Computed values

## TaNb5W (Cm)
r²SCAN results
mean interatomic distance between tantalum and its 8 nearest neighbouring atoms: 2.859 Å
mean interatomic distance between niobium and its 8 nearest neighbouring atoms: 2.845 Å